α-cristobalite SiO2(101) with 4.9 single silanols per nm², band of the Si-O stretch of OH bonded to Si (3 modes per cell) at the reacting site after the step O-HfCl3* + MeNH2 → O-HfCl2(NHMe)* + HCl (earlier: HfCl4 binds at O-H and loses Cl as HCl), 1.6 nm² cell / rev-vdW-DF2 (remark: not checked against measurements; the product may have lower forms) / infrared intensity (per cell, field normal to the surface): 73 km/mol
silicon (001) (clean, 2x1 reconstruction), band of the scissor of BH2 bonded to C and Si (one mode per cell) at the reacting site after the step BH3(g) → BH2* + H* (at the two atoms of one dimer (bare Si and bare C)), cell area 2.4 nm² / rev-vdW-DF2 (remark: not checked against measurements; the product may have lower forms) / infrared intensity (per cell, field normal to the surface): 9.1 km/mol
β-Si3N4(0001) surface terminated with 6.0 NH2 and 6.0 NH per nm², band of the symmetric C-H stretch of CH2 bonded to two C (one mode per cell) at the reacting site after the step N-H* + Si(nPr)(OMe)3 → N-Si(nPr)(OMe)2* + MeOH, cell area 1.5 nm² / rev-vdW-DF2 (remark: not checked against measurements; the product may have lower forms) / infrared intensity (per cell, field normal to the surface): 7.6 km/mol
amorphous InGaZnO4 with 6.9 OH per nm², band of the Si-O stretch of O bonded to Ga and Si (one mode per cell) at the reacting site after the step O-H* + Si(OEt)4 → O-Si(OEt)3* + EtOH, 1.2 nm² cell / DFT (PBEsol) (remark: not checked against measurements; one small patch, and a learned potential made the glass; the product may have lower forms; rough, from few k-points) / infrared intensity (per cell, summed over both in-plane directions): 12 km/mol